Computed values

Crystal	Symmetry	Case	Method	Lowest optical phonon at the zone centre (negative if imaginary) [cm⁻¹]	Mean electronic relative permittivity	Long-wavelength refractive index (mean over directions)
Al3InS6	Cm	(001) biaxial strain, ε = +3%	GGA-PBEsol	61.97	4.429	2.105